First-principles data

* wurtzite AlN, defect pair of Ga at the Al position and the Al vacancy, charge -2, spin 1/2, about Cs symmetry, nucleus: Al with 4 N at 1.80 to 1.93 Å, 3.8 Å from the atom with the most spin, mean of 2 alike: PBEsol on HSE06 geometries aluminum-27 nuclear quadrupole coupling eQV_zz/h -8.32 MHz, net unpaired spin inside the atomic Voronoi polyhedron 0.001 electrons
* theta-Al<sub>2</sub>O<sub>3</sub> (C2/m), defect pair of F at the O position and the O vacancy, charge 0, spin 1/2, on the O site with 3 Al at a mean 1.83 Å and the O site with 3 Al at a mean 1.79 Å, about C1 symmetry, nucleus: Al with 3 O at 1.78 to 1.84 Å and 1 Al at 2.46 Å, 2.46 Å from the atom with the most spin: DD-PBE0 on HSE06 geometries aluminum-27 nuclear quadrupole coupling eQV_zz/h 13.3 MHz, net unpaired spin inside the atomic Voronoi polyhedron 0.151 electrons